First-principles data

Crystal & Case & Functional & d$_{avg}$(Ga–O) [Å] & d$_{avg}$(Ga–C) [Å] & d$_{avg}$(Ga–N) [Å] & Smallest intermolecular C–H separation [Å] & Shortest intermolecular H···H distance [Å] & Smallest intermolecular N–C separation [Å] \\
\hline
solid Ga2(C2H6NO)2(Et)4 (C2H6NO has SMILES NCC[O-]) & molecular solid, P21/c, 2 f.u. per primitive cell, assumed isostructural with the aluminum analogue & rev-vdW-DF2 & 2.038 & 2.001 & 2.313 & 2.51 & 2.14 & 3.46 \\